Calculated properties

harmonic transition-state theory on r2SCAN+rVV10//rev-vdW-DF2 predicts that the reaction Rh(MeCp)(chd)* + O* → Rh(MeCp)* + cyclo[CH(O)CH2CH2CHCHCH]* on Rh(111) precovered with 7.6 O per nm² (1.57 nm² cell, chd: 1,3-cyclohexadiene) (remark: the same calculation in rev-vdW-DF2 missed its lab check on clean surfaces' barriers; includes a transfer of charge that depends on the cell, and is probably overstated; the layer has a lower arrangement that the search missed; the layer rearranges into a higher form than its reference, and a lower one may exist; the search may have missed a lower arrangement of the layer; the path may rise further; only an estimate, as no saddle converged; the slab's lower magnetic state isn't used; may be too fast, as any rise to the separated fragments isn't counted) has a log10 of the forward rate constant in s⁻¹ (200 °C, per site at unit coverages) of -1.6, a log10 of the forward rate constant in s⁻¹ (300 °C, per site at unit coverages) of 0.9 and a log10 of the forward rate constant in s⁻¹ (400 °C, per site at unit coverages) of 2.6.
harmonic transition-state theory on rev-vdW-DF2 predicts that HCO* → CH* + O* on Al/Cu-terminated θ-CuAl$_{2}$(101) (remark: this method missed its lab check on barriers; the surface itself rearranges) has a log10 of the forward rate constant in s⁻¹ (200 °C) of 12.2, a log10 of the forward rate constant in s⁻¹ (300 °C) of 12.4 and a log10 of the forward rate constant in s⁻¹ (400 °C) of 12.5.
harmonic transition-state theory on rev-vdW-DF2 predicts that the ligand-dissociation step Ir(cyclo[CCH$_{2}$CH$_{2}$CHCHCH$_{2}$CH$_{2}$CH])* ⟶ Ir* + cyclo[CCH$_{2}$CH$_{2}$CHCHCH$_{2}$CH$_{2}$CH]* at the Ir(100) surface (remark: this method missed its lab check on barriers; a much lower path may exist; an earlier saddle may be higher; further bonds break past the saddle) has a log10 of the forward rate constant in s⁻¹ (200 °C) of 2.0, a log10 of the forward rate constant in s⁻¹ (300 °C) of 3.9, a log10 of the forward rate constant in s⁻¹ (400 °C) of 5.3 and a log10 of the backward rate constant in s⁻¹ (300 °C, per site at unit coverages) of 7.6.
harmonic transition-state theory on RPBE//rev-vdW-DF2 gives the reaction Ru(C6H6)(chd)* → Ru(C6H6)* + chd* on Al-terminated RuAl(100) precovered with 16.1 H per nm² (1.61 nm² cell, chd: 1,3-cyclohexadiene) (remark: only an estimate, as no saddle converged; may be too fast, as any rise to the separated fragments isn't counted) a log10 of the forward rate constant in s⁻¹ (200 °C) of -25.3, a log10 of the forward rate constant in s⁻¹ (300 °C) of -18.7, a log10 of the forward rate constant in s⁻¹ (400 °C) of -14.0 and a log10 of the reaction probability per collision from the gas (300 °C, if the layer doesn't block it) of -36.8.